First-principles data

PBEsol run on SrCrNiP2(100) surface in I-4m2, 15.2 Å thick layer (remark: doubtful) finished: average nearest-neighbor distance = 2.393 angstrom, film thickness measured between the outermost atomic centers = 13.49 angstrom, minimum atomic pair distance r_min = 2.133 angstrom
r2SCAN run on Zr3PtN(110) surface in Cmcm, 6.4 Å thick layer finished: average nearest-neighbor distance = 2.265 angstrom, film thickness measured between the outermost atomic centers = 5.294 angstrom, minimum atomic pair distance r_min = 2.057 angstrom
r2SCAN run on Sc2In2S(11-20) surface in R-3m, 3.5 Å thick layer finished: average nearest-neighbor distance = 2.626 angstrom, film thickness measured between the outermost atomic centers = 2.171 angstrom, minimum atomic pair distance r_min = 2.486 angstrom
r2SCAN run on MoRuGe(11-20) surface in P-6m2, 4.2 Å thick layer finished: average nearest-neighbor distance = 2.539 angstrom, film thickness measured between the outermost atomic centers = 2.681 angstrom, minimum atomic pair distance r_min = 2.510 angstrom